DFT results

According to ωB97M-V//ωB97X-D3(BJ), the gas-phase dissociative electron attachment e⁻ + MoCp(OMe)2 → Mo(OMe)2 + Cp⁻ (remark: not checked against measurements; a ground state's spin is unsure) has a thermochemical threshold energy at 0 K of 1.85 eV.
At the one-shot HSE06 on r²SCAN+rVV10 orbitals and geometries level, a free-standing (101) film of 4 cation layers cut from anatase (I41/amd) TiO2 (in-plane lattice relaxed, with areas as cut, bare) (remark: not checked against measurements; one-shot gaps come out too wide in this compound; the k-mesh can miss a band edge) shows an electron affinity (mean of both faces) of 4.12 eV and a calculated band gap (counting any surface states) of 4.32 eV.
According to PBEsol ΔSCF on r²SCAN+rVV10 geometries, a C atom (in C4H10AlO; bonded to 3 H and Al) of the adsorbed product of the step N-H* + AlMe2(OiPr) → N-AlMe(OiPr)* + CH4 on β-Si3N4(0001) (6.0 NH2/nm², 6.0 NH/nm²) (coverage = 0.67/nm2) (remark: its lab check passed, but had no case like this; the product may have lower forms) has a core-level C 1s binding energy (from the vacuum level of the adsorbate-free surface, calibrated to one measured line) of 287.50 eV.
At the ωB97M-V//r²SCAN+rVV10 level, the reaction Zn* + 2 F* + HCOOH(g) → Zn vacancy + ZnF(HCOO)(g) + HF(g) at a top Zn atom (originally bonded to 4 F and 1 O) on fluorinated (10-10) facet of wurtzite-phase ZnO carrying 11.9 F per square nanometre (A = 1.34 nm² per surface cell) (remark: r2SCAN+rVV10 missed its lab check on which materials etch; the surface is metastable, as it has a lower form) shows an overall reaction energy per atom removed of 2.50 eV.
At the r²SCAN+rVV10 on rescaled rev-vdW-DF2 geometries level, a substitutional In impurity at a lattice site 4.0 Å beneath the (110) surface of Rh (remark: the same calculation in rev-vdW-DF2 missed its lab check on pure metals) shows a substitution energy (In taken from gaseous InH3 minus 3/2 H2, Rh returned to solid Rh) of -2.55 eV and a segregation energy (from the like site 5.2 Å deep, negative if this site is favored) of -0.09 eV.
According to rev-vdW-DF2, the band of the Si-O stretch of OH bonded to Si (mixed with the motion of the slab's own bonds; bend of OH bonded to Si; the lower in wavenumber of 2 such; one mode per cell) at the reacting site after the step O-H* + SiH3(NiPr2) → O-SiH3* + HNiPr2 on amorphous SiO2 with 4.1 OH/nm² (A_cell = 1.5 nm²) (remark: one small patch, and a learned potential made the glass; the product may have lower forms) has a mean length of the stretching bonds of 1.647 Å.
According to HSE06, the boron–vacancy pair in cubic diamond (C) (most stable configuration of each charge state) has a change in formation energy at a hydrostatic volume change of -1.5% (charge 0) of 59 meV, a change in formation energy at a hydrostatic volume change of +1.5% (charge 0) of -73 meV, a change in formation energy at +2% biaxial strain in the (001) plane in the most favourable orientation (charge 0) of -304 meV, a change in formation energy at -1% strain under uniaxial stress along [110] in the most favourable orientation (charge 0) of -22 meV and a change in formation energy at +1% strain under uniaxial stress along [110] in the most favourable orientation (charge 0) of -131 meV.
According to HSE06, Se on O's site in Si2ON2 in Cmc21 (remark: the host's gap may be too narrow) has a transition level above valence band (+1/0) of 0.67 eV and a transition level below conduction band (+1/0) of 5.92 eV.
At the PBEsol ΔSCF on r²SCAN geometries level, a substitutional antimony atom complexed with an interstitial oxygen atom in Si (charge +1, atom: O with 2 Si at 1.60 to 1.62 Å, part of the defect) (remark: such values missed their lab check; one k-point can split like atoms by about 0.3 eV) shows a core-level O 1s binding-energy shift (relative to interstitial O at charge 0) of 0.42 eV.
At the PBE0-D3(BJ)//ωB97X-D3(BJ) level, the gas-phase ion-pair formation e⁻ + PMe2(NHMe) → PMe(NHMe)⁺ + CH3⁻ + e⁻ (remark: not checked against measurements) shows a thermochemical threshold energy at 0 K of 9.42 eV.
According to r²SCAN+rVV10, one CO molecule in Si32C16O48H32 model of organosilicate glass (SiCOH) in which one bridge in four is CH2 (at one cell's bottleneck, in a ring of 12 Si, 3 C and 9 O atoms, centred 1.73 Å from the nearest atom of the undisturbed glass, closest contact C to H 2.29 Å) (remark: the glass is a bond-switching model) has a length of the hop over the barrier of 7.1 Å, a largest net move of an atom of the glass in the hop over the barrier of 0.5 Å, a barrier of that single hop from its shallower side (at coarser settings) of 0.34 eV and a barrier of that single hop from its deeper side (at coarser settings) of 0.41 eV.
At the ωB97M-V/SMD//B3LYP-D4 with 12 explicit outer waters level, [VO2Cl2(OH)]2- in aqueous media (trigonal bipyramidal, S = 0) shows a total intrinsic atomic orbital charge on the outer waters of -0.42 e.
According to RPBE + transition-state theory with r²SCAN vibrations, HfAl in No. 63 (Hf excess of 0.2 at.%) (remark: the same calculation in r2SCAN missed its lab check on diffusion in compounds; a lower path may exist) has a Arrhenius activation energy at 300 °C of the net-transport (not tracer) diffusivity of Al (along b) of 3.36 eV, a log10 of the net-transport (not tracer) diffusivity of Al in cm²/s at 100 °C (along b) of -48.6, a log10 of the net-transport (not tracer) diffusivity of Al in cm²/s at 300 °C (along b) of -32.7 and a log10 of the net-transport (not tracer) diffusivity of Al in cm²/s at 400 °C (along b) of -28.3.
At the r2SCAN level, Heusler Rh2CuSn shows a lattice constant a of 6.154 Å. In experiments on Rh2CuSn (Fm-3m), a = 6.146 Å (L21 Heusler, powder, 298 K).
According to r²SCAN+rVV10, (cyclopentadienyl)tris(dimethylamido)hafnium adsorbed on a full inhibitor layer of 3-hexyne (bound by hexyne + H* → C6H11*; 2.5 per nm²), less one molecule per cell, on amorphous HfO2 with 6.7 OH/nm² (slab cell with a surface area of 1.19 nm²) (remark: one patch of a glass that a learned potential made) has a shortest distance from the molecule's H to the surface's O of 2.16 Å, a height of the precursor's Hf above the undisturbed layer's top heavy atom of 0.2 Å and a net Bader charge of the adsorbed molecule of 0.02 e.
According to r²SCAN+rVV10, the reaction Mo(PhEt)2 → C16H19Mo* + H* (by C-H scission; Mo(PhEt)2 = bis(ethylbenzene)molybdenum) on bare (0001) face of ruthenium (slab cell with a surface area of 1.01 nm²) (remark: this method missed its lab check on barriers; crowded by its periodic images; the adsorbed molecule has a nearly broken bond) has an activation barrier (from the adsorbed state) of 0.37 eV.
According to PBEsol on r²SCAN geometries, Co migration by the vacancy mechanism in NiSi in Pnma (on Ni's site, paired with a vacancy of Ni, axes b < a < c) (remark: not checked against measurements) has a solute-vacancy binding energy (positive if they attract) of 0.05 eV.
At the ωB97M-V/C-PCM//B3LYP-D4 level, the aqueous oxidation of the Si-C bond of Si(OH)3-CH3 (a cluster model of a low-k organosilicate) by H2O2 (3 further explicit waters, etchant at 1 mol/L, multistep oxidation) (remark: this method missed its lab check; in ωB97M-V/SMD it lies below a neighboring minimum, so is no barrier from that side) shows a Gibbs energy of the first transition state relative to the separated reactants (Si-O forms and 2 H transfers, 25 °C) of 105.0 kJ/mol.
At the LAK on r²SCAN geometries level, an In atom (bonded to 6 O; 3.68 Å from the defect) at an O vacancy holding one H (charge -1; as H on metal; the missing O was bonded to 1 In and 2 Ga; nearest metals Ga at 1.9 Å, In at 2.0 Å, Ga at 2.7 Å, Zn at 3.1 Å and Zn at 3.3 Å) in a-InGaZnO (In:Ga:Zn = 2:1:1) (remark: such values missed their lab check, which had only other elements; a learned potential made the glass; it may ionize in a larger cell; metals trap two of the electrons, and in HSE06 such forms are almost never as stable as charge +1; the sign means little, as η is near 1) shows a quadrupole coupling C_Q of ¹¹⁵In of 220 MHz.
According to r2SCAN, an O atom (bonded to 2 In, 1 Ga and 1 Zn at 1.82 to 2.34 Å) in a-InGaZnO (In:Ga:Zn = 1:4:1) (quenched sample no. 1, free of defects) (remark: such values missed their lab check; a learned potential made the glass) has a quadrupole coupling C_Q of ¹⁷O of -3.82 MHz and a field-gradient asymmetry η of 0.74.
According to r2SCAN, substitutional copper on the tantalum site in Ta2AlC in No. 194 has a magnetic moment of Cu of 0.0 μB, a relaxation volume of -1.7 Å³, a shortest Cu-C distance of 2.35 Å, a shortest Cu-Al distance of 2.60 Å and a shortest Cu-Ta distance of 3.04 Å.
According to transition-state theory on ωB97M(2)//PBE0-D3(BJ), the gas-phase reaction TiH(NEtMe)3 → Ti(NEtMe)2 + HNEtMe (remark: not checked against measurements; the saddle lies below the separated products; the program warned about an electronic state; the products need a change of spin) has a log10 of the high-pressure rate constant in s⁻¹ (200 °C) of -9.4, a log10 of the high-pressure rate constant in s⁻¹ (300 °C) of -5.4 and a log10 of the high-pressure rate constant in s⁻¹ (400 °C) of -2.6.
At the rev-vdW-DF2//r²SCAN+rVV10 level, the reaction H* + H* → H2(g) (recombinative desorption) at neighbouring atoms of two dimers in one row (Si-H and Si-H) on otherwise clean Si(001)-2×1, with one As atom just under the site (2.36 nm² cell) (remark: not checked against measurements; a bare dimer is flat rather than buckled in some state) shows a reaction energy (to the separated products) of 1.72 eV and a reaction energy (to the adsorbed products, before desorption) of 2.26 eV.
According to r2SCAN, a Ga atom (bonded to 4 O; 3.84 Å from the defect) at interstitial H (charge -1; as a hydroxyl; nearest metals Zn at 2.5 Å, In at 2.7 Å, Ga at 2.9 Å, In at 3.0 Å and In at 3.0 Å) in amorphous InGaZnO4 quenched at 270 K/ps (remark: not checked against measurements; a learned potential made the glass; it may ionize in a larger cell; metals trap two of the electrons, and in HSE06 such forms are almost never as stable as charge +1; without the cell's charged background, about 0.2 eV higher per unit of positive charge; with the core hole its sign may differ) has an initial-state Ga 1s binding-energy shift (relative to its element's mean in the defect-free film) of -0.18 eV and an initial-state Ga 1s binding-energy shift (relative to the same atom without the defect) of -0.04 eV.